DFT results

At the GGA-PBEsol level, palladium-site copper (next to 4 Co, 5 Ni and 3 Pd) in Co₂Pd₃Ni₃ in Cm (1 out of 9) shows a density of states within about 0.4 eV of the Fermi energy of 1.247 states/eV per atom, a spin polarisation near the Fermi level of -62.42 %, a net spin magnetization integrated over the cell of 18.88 μB and a highest spin magnetic moment among all atomic sites of 1.854 μB.
At the rVV10 level, TiMo₃S₄Se₄ in P3m1 shows a density of states within about 0.4 eV of the Fermi energy of 0.161 states/eV per atom.
At the HSE level, UFe3B2 in P6/mmm shows a density of states within about 0.4 eV of the Fermi energy of 0.239 states/eV per atom.
According to rev-vdW-DF2, Sc substituting for Zr (site 3 of 3) in Zr3SSe3Te2 in P3m1 (1 in 12) has a density of states within about 0.4 eV of the Fermi energy of 0.223 states/eV per atom.
At the HSE level, Zr₃Mn₈Ga in P3m1 shows a density of states within about 0.4 eV of the Fermi energy of 0.557 states/eV per atom and a spin polarisation near the Fermi level of -43.94 %.
According to optPBE-vdW, a neutral missing chlorine atom in SCOC in I4/mmm (35-atom simulation cell) has a density of states within about 0.4 eV of the Fermi energy of 0.098 states/eV per atom.
According to r²SCAN, TiCo₂Si in Fm-3m has a density of states within about 0.4 eV of the Fermi energy of 0.218 states/eV per atom, a spin polarisation near the Fermi level of 99.21 % and a highest spin magnetic moment among all atomic sites of 1.132 μB.
According to r2SCAN+SOC, gallium-site cadmium (12-fold site) in CaPtGa₅ in P4/mmm (1 out of 20) has a density of states within about 0.4 eV of the Fermi energy of 0.286 states/eV per atom.
At the GGA-PBEsol level, Mn substituting for Ir (next to 12 Ir) in RuIr7 in Fm-3m (1 in 28) shows a density of states within about 0.4 eV of the Fermi energy of 0.958 states/eV per atom, a spin polarisation near the Fermi level of 0.30 % and a highest spin magnetic moment among all atomic sites of 2.227 μB.
At the r²SCAN level, silicon-site indium in MgNi₂Si₂ in I4/mmm (1 out of 10) shows a density of states within about 0.4 eV of the Fermi energy of 0.467 states/eV per atom.
At the HSE level, zirconium-site hafnium in Sr₂ZrAlO₆ in Fm-3m (1 out of 4) shows a density of states within about 0.4 eV of the Fermi energy of 0.367 states/eV per atom.
At the r²SCAN level, zinc-site phosphorus in ZnV₂O₄ in I4₁/amd (1 out of 4) (remark: not the ground state; doubtful) shows a density of states within about 0.4 eV of the Fermi energy of 0.303 states/eV per atom, a spin polarisation near the Fermi level of 43.21 %, a net spin magnetization integrated over the cell of 8.986 μB and a highest spin magnetic moment among all atomic sites of 1.986 μB.
At the HSE level, a neutral carbon interstitial defect in Ir₃Cu in C2/m (36-atom simulation cell) shows a density of states within about 0.4 eV of the Fermi energy of 0.525 states/eV per atom.
At the AM05 level, PtNi₃GeSi₃ in R3 (remark: doubtful: the average over energy may be far from the value at the Fermi level itself, and can even change the other way) shows a density of states within about 0.4 eV of the Fermi energy of 0.401 states/eV per atom.
According to r2SCAN+rVV10, selenium-site iodine (next to 3 Nb) in NbMoS₂Se₂ in P3m1 (1 out of 8) has a density of states within about 0.4 eV of the Fermi energy of 0.272 states/eV per atom.
According to DFT-LDA, a neutral missing tungsten atom in Ta₂W₂Ru in I4/mmm (25-atom simulation cell) has a density of states within about 0.4 eV of the Fermi energy of 0.668 states/eV per atom.